| formula | symmetry | system | functional | remark | result |
|---|---|---|---|---|---|
| non-crystalline InGaZnO4 formed by cooling at 270 kelvin per picosecond | - | O atom (bonded to 1 In, 1 Ga and 2 Zn; 3.72 Å from the defect) at an O vacancy holding two H (charge 0; as two H on metals; the missing O was bonded to 1 In, 1 Ga and 2 Zn; nearest metals Ga at 1.9 Å, Zn at 2.1 Å, Zn at 3.1 Å, In at 3.3 Å and In at 3.4 Å) | HSE06 on r²SCAN geometries | such values missed their lab check; a learned potential made the glass; includes a lasting rearrangement of the glass | quadrupole coupling C_Q of ¹⁷O 3.92 MHz |
| gas-phase reaction ScF3 → ScF2 + F | - | - | r²SCAN-D4//PBE0-D3(BJ) | not checked against measurements | bond dissociation enthalpy at 298 K 655.9 kJ/mol |
| fluorine-passivated Si(100)-2×1 surface with a single F on every dimer atom | - | Al atom (in AlCl2; bonded to 2 Cl, and to 2 F of the surface) of reacted AlCl3 (split into AlCl2F (with F from the slab, on F) and Cl (on Si)), θ = 0.85 nm⁻² | HSE06 ΔSCF on r²SCAN+rVV10 geometries | its lab check passed, but had no case like this; its calibration, in a metal, may not carry over; other products may be lower | core-level Al 2p3/2 binding energy (from the vacuum level of the adsorbate-free surface, calibrated to one measured line) 81.45 eV |
| RuSi | Pm-3m | interstitial Si, Si-Si dumbbell on Si's site, oriented about ⟨02-1⟩ | r²SCAN + dilute-defect thermodynamics with r²SCAN vibrations | not checked against measurements | log10 of the equilibrium concentration per lattice site at 400 °C (stoichiometric crystal) -43.9; log10 of the equilibrium concentration per lattice site at 400 °C (0.2 at.% excess Ru) -44.3; log10 of the equilibrium concentration per lattice site at 400 °C (0.2 at.% excess Si) -43.5 |
| gaseous InMe(CH2Ph) | - | name: (benzyl)(methyl)indium | ωB97M-V//ωB97X-D3(BJ) | not checked against measurements | adiabatic ionization energy 5.77 eV |
| a-Al2O3-coated a-SiO2 | - | Si atom (bonded to 3 O at 1.62 to 1.64 Å; 1.5 Å from the defect's centre; 5.5 Å into the amorphous SiO2 from the interface) at an O vacancy (charge 0; 5.9 Å into the amorphous SiO2 from the interface) in a stack | HSE | one small model of the interface | intrinsic-atomic-orbital (IAO) charge of Si (ground state) 1.43 e |
| (0001)-oriented AlN with three-quarters of a monolayer of fluorine atoms, referenced to the topmost aluminum layer | - | surface F atom (bonded to Al, and to Si of the adsorbate; level with the adsorbate-free surface's top heavy atom) beside reacted SiCl4 (split into Cl3Si (on F) and Cl (on Al)), θ = 1.00 nm⁻² | PBEsol ΔSCF on r²SCAN+rVV10 geometries | its lab check passed, but had no case like this; the slab has an unscreened polarization field; the slab's own field lowers the top's lines by roughly 0.55 eV against the substrate's; other products may be lower | core-level F 1s binding energy (from the vacuum level of the adsorbate-free surface, calibrated to one measured line) 694.71 eV |
| SiF* + H* → HF* + Si* on Ru(0001) | - | - | harmonic transition-state theory on optB88-vdW//rev-vdW-DF2 | the same calculation in rev-vdW-DF2 missed its lab check on barriers | log10 of the forward rate constant in s⁻¹ (200 °C, per site at unit coverages) -11.8; log10 of the forward rate constant in s⁻¹ (300 °C, per site at unit coverages) -7.3; log10 of the forward rate constant in s⁻¹ (400 °C, per site at unit coverages) -4.2; log10 of the backward rate constant in s⁻¹ (300 °C, per site at unit coverages) 9.5 |